Computed values

DFT-PBE gives GaBAsSb (P3m1, trigonal) an electronic DOS in a window of about ±0.2 eV centered on the Fermi energy of 0.444 states/eV per atom and an average Fermi velocity of 7.780 10⁵ m/s.
DFT-PBEsol predicts that a freestanding sheet of HfTiMoS6 has an electronic DOS in a window of about ±0.2 eV centered on the Fermi energy of 0.570 states/eV per atom, a spin polarisation near the Fermi level of 11.37 % and a maximum local spin moment of 0.615 μ_B.
DFT-PBEsol predicts that Ni2GeSi (Pmc21, orthorhombic) has an electronic DOS in a window of about ±0.2 eV centered on the Fermi energy of 0.272 states/eV per atom.
DFT (LDA) gives L11 CuPt (R-3m) (on the lattice of NiPt) (remark: doubtful) an electronic DOS in a window of about ±0.2 eV centered on the Fermi energy of 0.400 states/eV per atom.
DFT-PBEsol predicts that monoclinic CoGe (+4.5% equibiaxial strain in (001), other strain components zero) has an electronic DOS in a window of about ±0.2 eV centered on the Fermi energy of 0.715 states/eV per atom.
DFT-r2SCAN predicts that Fe6PdNi (P4/mmm) has an electronic DOS in a window of about ±0.2 eV centered on the Fermi energy of 0.666 states/eV per atom, a spin polarisation near the Fermi level of -62.68 % and a maximum local spin moment of 2.972 μ_B.
LAK predicts that Zn2PbSn (Pm, monoclinic) ((001) biaxial strain, ε = -2%) has an electronic DOS in a window of about ±0.2 eV centered on the Fermi energy of 0.376 states/eV per atom and an average Fermi velocity of 11.63 10⁵ m/s.
DFT (LDA) gives Ti2SiGe (C2/m, monoclinic) (+1.8% [001]/[010] shear strain) an electronic DOS in a window of about ±0.2 eV centered on the Fermi energy of 0.572 states/eV per atom, an average Fermi velocity of 3.800 10⁵ m/s, an energy relative to the unstrained structure of 0.633 meV per atom and a shear stress of 0.849 GPa.
vdW-DF gives NiPd (R-3m) an electronic DOS in a window of about ±0.2 eV centered on the Fermi energy of 1.638 states/eV per atom, an average Fermi velocity of 2.758 10⁵ m/s, a spin polarisation near the Fermi level of -79.76 % and a maximum local spin moment of 0.778 μ_B.
RPBE gives OsTcO6 (P4/mmm, tetragonal) (at 16 gigapascals) an electronic DOS in a window of about ±0.2 eV centered on the Fermi energy of 0.280 states/eV per atom.
DFT-PBE predicts that ZrHg3 (Pm-3m) (on the lattice of ZrIr3) has an electronic DOS in a window of about ±0.2 eV centered on the Fermi energy of 0.671 states/eV per atom, an average Fermi velocity of 4.052 10⁵ m/s, a ħω_p (directional average) of 4.737 eV and a ρ0λ averaged over transport directions of 11.15 10⁻¹⁶ Ω m².
DFT-PBEsol gives TaNbAsP (Imm2, orthorhombic) ((001) biaxial strain, ε = -2%) an electronic DOS in a window of about ±0.2 eV centered on the Fermi energy of 0.166 states/eV per atom.